crystal; space group; system; measured; method; result
VTaNb₂Si₄Sb₄; I4mm; -; -; PET-OMat-S (machine-learned potential); lowest optical phonon frequency at Γ (imaginary shown as negative) 106.5 1/cm
RuCo7; P-6m2; -; -; SevenNet-l3i5 (machine-learned potential); lowest optical phonon frequency at Γ (imaginary shown as negative) 76.86 1/cm
Cu₄Pd₄La₃; Immm; -; -; SevenNet-0 (machine-learned potential); lowest optical phonon frequency at Γ (imaginary shown as negative) 22.43 1/cm
Fe5Co3Ni6; Cm; -; -; PET-OMat-S (machine-learned potential); lowest optical phonon frequency at Γ (imaginary shown as negative) 69.55 1/cm
MgGeO₃ (magnesium metagermanate); Pbca; -0.75% biaxial strain in the (001) plane; -; HSE06; lowest optical phonon frequency at Γ (imaginary shown as negative) 59.98 1/cm
Al₄Ni₃Co; P4/mmm; -; -; PET-OMat-S (machine-learned potential); lowest optical phonon frequency at Γ (imaginary shown as negative) 133.8 1/cm
Sc4H11F; Cm; -; -; PBEsol; lowest optical phonon frequency at Γ (imaginary shown as negative) 126.5 1/cm
CuAg₇; C2/m; -; -; EAM (force field); lowest optical phonon frequency at Γ (imaginary shown as negative) 56.38 1/cm
VK₃Te₄; I-43m; -; -; PBEsol; lowest optical phonon frequency at Γ (imaginary shown as negative) 45.27 1/cm
Pt₆CaB₂; P6/mmm; -; -; HSE06; lowest optical phonon frequency at Γ (imaginary shown as negative) 76.97 1/cm
AuTl₂K₃O₂Te; P-4m2; -; -; r²SCAN+D3(BJ)-ATM; lowest optical phonon frequency at Γ (imaginary shown as negative) -126.6 1/cm
ZrMgSi₂O₇; C2; -; -; rigid-ion Morse (force field); lowest optical phonon frequency at Γ (imaginary shown as negative) 33.79 1/cm
ordered Cd₀.₈Hg₀.₂S₀.₈Te₀.₂; Imm2; -; -; r2SCAN; lowest optical phonon frequency at Γ (imaginary shown as negative) 26.82 1/cm
CoIr₂Zr; P4/mmm; -; -; PET-OMat-S (machine-learned potential); lowest optical phonon frequency at Γ (imaginary shown as negative) 128.0 1/cm
In₄LiY₅; P4/mmm; -; -; PET-OMat-S (machine-learned potential); lowest optical phonon frequency at Γ (imaginary shown as negative) 39.97 1/cm
WY₂; I4/mmm; at 2 GPa; -; HSE03; lowest optical phonon frequency at Γ (imaginary shown as negative) 104.4 1/cm
Cd4Te3S; Pm-3m; -; -; PET-OMat-S (machine-learned potential); lowest optical phonon frequency at Γ (imaginary shown as negative) -85.01 1/cm
ordered Pb₃Ge₂Se₂Te₀.₅S₂.₅; Pm; -; -; PET-MAD-S 1.6 (machine-learned potential); lowest optical phonon frequency at Γ (imaginary shown as negative) -44.47 1/cm
C₄H₆Cl₁₀Si₄; P-1; at 8 GPa; -; r²SCAN+D3(BJ); lowest optical phonon frequency at Γ (imaginary shown as negative) 90.01 1/cm
BeAg2PbTe4; Ama2; -; -; PET-MAD-S 1.6 (machine-learned potential); lowest optical phonon frequency at Γ (imaginary shown as negative) 27.34 1/cm
scheelite-type NaO₄I; -; -1% biaxial strain in the (001) plane; unstrained NaO4I (H0_4, tetragonal, I41/a): refractive index = 1.705 (at 589 nm, in the basal plane); PBEsol; "lowest optical phonon frequency at Γ (imaginary shown as negative) 84.44 1/cm; ε∞ (isotropic average) 3.390; orientationally averaged refractive index in the long-wavelength limit 1.841"
In₃N₂Sb; P31m; -; -; PET-OMAD-S (machine-learned potential); lowest optical phonon frequency at Γ (imaginary shown as negative) 52.12 1/cm
Nb4Mo3Ru2; P-3m1; -; -; PET-OMat-S (machine-learned potential); lowest optical phonon frequency at Γ (imaginary shown as negative) 120.5 1/cm
Al5Zn; Pmma; -; -; MACE-MPA-0 (machine-learned potential); lowest optical phonon frequency at Γ (imaginary shown as negative) 60.21 1/cm
ordered In₀.₈Al₀.₂As₀.₄Sb₀.₆; Imm2; -; -; PET-MAD-S 1.6 (machine-learned potential); lowest optical phonon frequency at Γ (imaginary shown as negative) 36.94 1/cm
antiperovskite InLa₃N; Pm-3m; -; -; AM05; lowest optical phonon frequency at Γ (imaginary shown as negative) 82.13 1/cm
In8Sn3; C2/m; -; -; PET-OMAD-S (machine-learned potential); lowest optical phonon frequency at Γ (imaginary shown as negative) 26.13 1/cm
CoFe₃; Immm; -; -; MACE-MPA-0 (machine-learned potential); lowest optical phonon frequency at Γ (imaginary shown as negative) 172.3 1/cm
Ir₈Mo; I4/mmm; -; -; SevenNet-0 (machine-learned potential); lowest optical phonon frequency at Γ (imaginary shown as negative) 55.02 1/cm
NiAs-type titanium monoantimonide; -; -; -; PBEsol; lowest optical phonon frequency at Γ (imaginary shown as negative) 142.8 1/cm
Ni₃PtCuCo₃; Fmmm; -; -; MACE-MPA-0 (machine-learned potential); lowest optical phonon frequency at Γ (imaginary shown as negative) 88.11 1/cm
Al₄Nb₂Y; I4/mmm; -; -; PBEsol; lowest optical phonon frequency at Γ (imaginary shown as negative) 129.9 1/cm